Simulation summary

Ca$_3$BAsO$_3$ (P6$_3$/mmc) by DFT-r2SCAN (remark: without LO-TO splitting) → top optical phonon 1284 cm⁻¹
sodium aluminum lead oxide (NaAlPb$_2$O$_6$) (R3) by DFT-r2SCAN → energy of formation -1.7 eV per atom
V$_2$CP MAX phase (P6$_3$/mmc) by DFT (LDA) → energy of formation -0.8 eV per atom
La-Cu-Ga compound LaCu$_2$Ga$_3$ (P6/mmm), biaxially strained by +1.6% in the (10$\bar{1}$0) plane, cell otherwise fixed by DFT-PBEsol (remark: without LO-TO splitting) → top optical phonon 239 cm⁻¹